Formula, Case, Method, Remark, Result
gaseous IrCl2(OH), name: dichloro(hydroxo)iridium, binary-encounter-Bethe (BEB) theory on Hartree-Fock orbitals with an ωB97M-V threshold, not checked against measurements; Hartree-Fock's electronic state may differ from DFT's; a ground state's spin is unsure, maximum total electron-impact ionization cross section 12.7 Å²; electron energy at the ionization cross section maximum 78 eV
Si(110) covered with adsorbed H, "band of the Si-H stretch of SiH bonded to Ge and two Si (one mode per cell) at the reacting site after the step H* + H* → H2(g) (at two bonded surface atoms (Ge-H and Ge-H)), simulation cell of 1.3 nm²", DFT-PBEsol, not checked against measurements; the product may have lower forms, I_IR per cell (E ⊥ surface) 8.5 km/mol
isolated neutral Na–Rb diatomic system, "lowest electronic state found, head-on collision, vs. center-of-mass energy", scalar-relativistic r2SCAN, not checked against measurements, distance of closest approach at 1 eV 2.322 Å; distance of closest approach at 3 eV 1.971 Å; distance of closest approach at 10 eV 1.606 Å; distance of closest approach at 30 eV 1.288 Å; distance of closest approach at 100 eV 0.942 Å; distance of closest approach at 300 eV 0.698 Å
reaction 5/2 TiSi(s) + SiHCl3(g) → 7/4 TiSi2(s) + 3/4 TiCl4(g) + 1/2 H2(g), -, rev-vdW-DF2, "this method missed its lab check, putting depositions too far uphill", "reaction energy (electronic) -0.43 eV; free energy of reaction, ΔG_r, at 200 °C and a partial pressure of 1 bar for each gas -0.62 eV; free energy of reaction, ΔG_r, at 300 °C and a partial pressure of 1 bar for each gas -0.66 eV; free energy of reaction, ΔG_r, at 400 °C and a partial pressure of 1 bar for each gas -0.69 eV"
clean Cu(111), "surface Cu atom (bonded to 9 Cu, and to O of the adsorbate; 0.1 Å above the adsorbate-free surface's top heavy atom) beside intact adsorbed EtOH, θ = 1.14 nm⁻²", RPBE ΔSCF on r2SCAN+rVV10 geometries, -, "Cu 2p3/2 binding energy (referenced to the Fermi level, calibrated to one measured line) 932.43 eV; binding energy offset of the copper 2p3/2 photoemission peak from the substrate's own peak -0.38 eV"
"atomic N adsorbed on Ge(100)-(2×1), with one H on each dimer atom", "coverage 0.78 per nm², reacted: NH (with H from the surface, on Ge)", RPBE-D3//r2SCAN+rVV10, not checked against measurements; other products may be lower, reactive adsorption energy relative to the gas-phase molecule (negative = exothermic) -3.90 eV
surface reaction Hf(NH)I2(ads) → Hf(HI)NI(ads) on HfN(100) with Hf/N termination, -, r2SCAN+rVV10//rev-vdW-DF2, this method puts whole depositions too far uphill; the program warned about an electronic state, "reaction energy E_rxn, non-interacting separate adsorbates 2.94 eV"
"amorphous mixed oxide of indium, gallium and zinc in the atomic proportions 2:2:1", "O atom (bonded to 1 In and 2 Ga; 2.82 Å from the defect) at interstitial H (charge -1; as H on metal; nearest metals Ga at 1.6 Å, Ga at 2.4 Å, Zn at 2.5 Å, Zn at 3.0 Å and In at 3.5 Å)", LAK on r2SCAN geometries, such values missed their lab check; a learned potential made the glass; usually not the lowest form at this charge; includes a lasting rearrangement of the glass, ¹⁷O quadrupolar coupling constant C_Q 5.20 MHz